{"formula": "dissociation of SiIOC(CH₃)(CHC(CH₃)(O))* into acac* and SiI* on Si-terminated RhSi(011) (MnP structure, b < a < c setting)", "case": "acac: acetylacetonate", "xc": "harmonic transition-state theory on r²SCAN+rVV10//rev-vdW-DF2", "remark": "the same calculation in rev-vdW-DF2 missed its lab check on barriers", "log10 of the forward rate constant in s⁻¹ (200 °C)": -2.2, "log10 of the forward rate constant in s⁻¹ (300 °C)": 0.8, "log10 of the forward rate constant in s⁻¹ (400 °C)": 2.8, "log10 of the backward rate constant in s⁻¹ (300 °C, per site at unit coverages)": 9.9}
{"formula": "reaction CH3C(CH2)C(CH2)(CH3)O* → dmbd* + O* on Ru(10-11)", "case": "dmbd: 2,3-dimethylbutadiene", "xc": "harmonic transition-state theory on optB88-vdW//rev-vdW-DF2", "remark": "the same calculation in rev-vdW-DF2 missed its lab check on barriers", "log10 of the forward rate constant in s⁻¹ (200 °C)": 9.0, "log10 of the forward rate constant in s⁻¹ (300 °C)": 9.8, "log10 of the forward rate constant in s⁻¹ (400 °C)": 10.3, "log10 of the backward rate constant in s⁻¹ (300 °C, per site at unit coverages)": -0.8}
{"formula": "surface reaction AlF₃_ads → AlF₂_ads + F_ads on single-crystal Mo(111)", "xc": "harmonic transition-state theory on optB88-vdW//rev-vdW-DF2", "remark": "the same calculation in rev-vdW-DF2 missed its lab check on barriers", "log10 of the forward rate constant in s⁻¹ (200 °C)": 3.8, "log10 of the forward rate constant in s⁻¹ (300 °C)": 5.4, "log10 of the forward rate constant in s⁻¹ (400 °C)": 6.6, "log10 of the backward rate constant in s⁻¹ (300 °C, per site at unit coverages)": 9.8, "log10 of the reaction probability per collision from the gas (300 °C)": 0.0}
{"formula": "elementary step SiBrCl₂* → SiBrCl* + Cl* on Si-terminated MoSi₂(101̄1) (hexagonal phase)", "xc": "harmonic transition-state theory on rev-vdW-DF2", "remark": "this method missed its lab check on barriers; the surface itself rearranges", "log10 of the forward rate constant in s⁻¹ (200 °C)": 9.7, "log10 of the forward rate constant in s⁻¹ (300 °C)": 10.2, "log10 of the forward rate constant in s⁻¹ (400 °C)": 10.6, "log10 of the backward rate constant in s⁻¹ (300 °C, per site at unit coverages)": 2.7}